Computed values

DFT (PBEsol) gives FeRu3Al12 (Amm2) (-2.25% biaxial strain parallel to (001)) an average volume per atom of 16.2 Å³ per atom.
DFT (r2SCAN) predicts that ZrPd2CoSi4 (Pm) has an average volume per atom of 14.9 Å³ per atom.
DFT-LDA predicts that Hg2PoTe (P4/mmm) (+2% uniaxial deformation along [110]) has an average volume per atom of 28.2 Å³ per atom.
DFT (PBEsol) gives Au2In2Bi (P3m1) an average volume per atom of 24.7 Å³ per atom.